Simulation summary

a BiITe/WSe2 van der Waals heterostructure was studied in HSE06 with r2SCAN's spin-orbit shift, where its calculated Eg(WSe2) equals 1.72 eV and its calculated Eg(BiITe) equals 1.17 eV.